First-principles data

* (010)-oriented PaBiS₄ surface (Pmc2₁): r2SCAN+rVV10 ionization energy 5.32 eV
* Nb2Si (Pnma): r2SCAN magnetic moment 0.00 μ_B/atom